Simulation summary

| compound | space group | case | theory | remark | isotropic component of the ¹⁷⁷Hf hyperfine tensor [MHz] | axial hyperfine constant b of hafnium-177 with A∥ = a + 2b [MHz] |
|---|---|---|---|---|---|---|
| hafnon (HfSiO4) | - | B at the Si position, charge 0, spin 1/2, about Cs symmetry, nucleus: Hf with 8 O at 2.12 to 2.31 Å, 4.42 Å from the atom with the most spin | DD-PBE0 on HSE06 geometries | the isotropic part lacks core polarization | -1.91 | -0.06 |
| monoclinic HfO2 | - | Cu at the Hf position, charge -1, spin 1, about C1 symmetry, nucleus: Hf with 7 O at 2.03 to 2.26 Å, 3.79 Å from the atom with the most spin | DD-PBE0 on HSE06 geometries | hardly checked against measurements for such a metal; the ground state is unsure; the isotropic part lacks core polarization | 13.9 | 1.38 |
| HfZrO4 | Pc | Mg at the Hf position, polar orthorhombic phase, Hf and Zr in alternate (001) planes, charge -1, spin 1/2, about C1 symmetry, nucleus: Hf with 7 O at 2.03 to 2.26 Å, 2.26 Å from the atom with the most spin | PBEsol on HSE06 geometries | the isotropic part lacks core polarization | -13.0 | -0.35 |